DFT results

orthorhombic PdErGe (Imm2, No. 44) was studied in DFT-r2SCAN, where its maximum ρλ over the transport axes equals 49.8 ×10⁻¹⁶ Ω m². trigonal UGaRbBr$_{6}$ (P-31c, No. 163) was studied in r2SCAN+U, where its absolute value of the spin moment μ$_{S}$ at the U site (SOC included) equals 1.86 Bohr magnetons and its total spin moment (SOC included) equals 1.90 μB per formula unit.